Computed values

GaAlNAs in P222₁ / PET-OMat-S (machine-learned potential) / enthalpy of formation: -0.37 eV atom⁻¹
Ni₃PdIn₄ in Im-3m / LDA / enthalpy of formation: -0.24 eV atom⁻¹